Computed values

[DFT (LDA)] W2SSe3 in P3m1, neutral Se-on-W antisite (next to 3 S and 3 Se), 24-atom cell, from the pure elements (remark: doubtful: it includes the strain energy of another functional's geometry): formation enthalpy = 5.00 eV